Simulation summary

Compound; Space group; Functional; Result
Sr2ScTaO6; P21/c; HSE; "calculated smallest direct gap 5.16 eV; bandgap calculated with spin–orbit coupling (SOC) 5.06 eV"
Th2N2S; P-3m1; HSE; calculated smallest direct gap 2.60 eV
YAgCs₂Br₆; I4/m, tetragonal; HSE; "calculated smallest direct gap 4.96 eV; bandgap calculated with spin–orbit coupling (SOC) 4.49 eV; mass per unit volume 4.30 g cm⁻³; formation energy ΔE_cp relative to the most competing phases 5 meV per atom"
Sb₂TeCl; R3̄m, rhombohedral; HSE; calculated smallest direct gap 0.15 eV
Pb₃O₂Se; Cmcm, orthorhombic; HSE; calculated smallest direct gap 1.57 eV
ZnAg₂SiSe₄; I4̄, tetragonal; HSE; "calculated smallest direct gap 1.97 eV; bandgap calculated with spin–orbit coupling (SOC) 1.92 eV; mass per unit volume 5.32 g cm⁻³; formation energy ΔE_cp relative to the most competing phases -4 meV per atom"
V₂Si₂O₇; Fd3̄m, cubic; HSE; calculated smallest direct gap 3.65 eV
AlLa₃O₆; Ia3̄, cubic; HSE; "calculated smallest direct gap 2.69 eV; mass per unit volume 5.78 g cm⁻³; formation energy ΔE_cp relative to the most competing phases 330 meV per atom"
Ti2SnO6; P42/mnm; HSE; "calculated smallest direct gap 3.27 eV; bandgap calculated with spin–orbit coupling (SOC) 3.27 eV"
Cu3PSe2S2; Pmn21; HSE; calculated smallest direct gap 1.58 eV
MoLa₆O₁₂; R3̄, rhombohedral; HSE; "calculated smallest direct gap 3.93 eV; bandgap calculated with spin–orbit coupling (SOC) 3.89 eV; mass per unit volume 6.18 g cm⁻³; formation energy ΔE_cp relative to the most competing phases 17 meV per atom"
W₂TiO₈; C2/m, monoclinic; HSE; "calculated smallest direct gap 3.88 eV; bandgap calculated with spin–orbit coupling (SOC) 3.84 eV"